Simulation summary

Within TASK, an O vacancy with added 2 H near the interface of amorphous HfO2 on amorphous SiO2 (5.5 Å into the amorphous SiO2 from interface 1) (remark: one site in one model; the passivant doesn't stay bonded at the defect; its depth differs with its charge; the same calculation in HSE06 missed its lab check) is found to have an ε(+4/+2) − E_VBM, a-HfO2 of 0.22 eV and an ε(+2/0) − E_VBM, a-HfO2 of 1.96 eV. interstitial H near the interface of amorphous HfO2 on amorphous Al2O3 (1.9 Å into the amorphous Al2O3 from interface 1, bonded to 1 O at charge +1, bonded to 2 Al at charge -1) was studied in HISS (remark: one site in one model; not converged with the cell's size; the same calculation in HSE06 missed its lab check), where its ε(+1/-1) − E_VBM, a-HfO2 equals 4.48 eV. O interstitial close to the Ge(001)/HfO2 interface (1.1 Å into the Ge from interface 1, the upper (001) face of Ge against HfO2, bonded to 2 Ge at charge +2, bonded to 1 Ge + 1 Hf at charge -2) was studied in hybrid DFT (HSE06) (remark: one site in one model; one charge is only metastable; includes a wider rearrangement of the stack; its rebonding leaves an atom further out short of a bond; not converged with the cell's size; its depth differs with its charge; this method missed its lab check), where its ε(0/-2) − E_VBM, a-HfO2 equals 2.95 eV and its (0/-2) charge transition level below the CBM of amorphous HfO2 equals 2.61 eV. Within HSE06+D3(BJ), a vacancy on a Mo site near the interface of amorphous HfO2 on monolayer MoS2 (3.0 Å into the 2D MoS2 monolayer from interface 1, 6 S nearest neighbours) (remark: one site in one model; includes a wider rearrangement of the stack; the carrier is trapped on other atoms nearby; not converged with the cell's size; this method missed its lab check) is found to have an ε(0/-2) − E_VBM, a-HfO2 of 2.35 eV and a (0/-2) charge transition level below the CBM of amorphous HfO2 of 3.20 eV.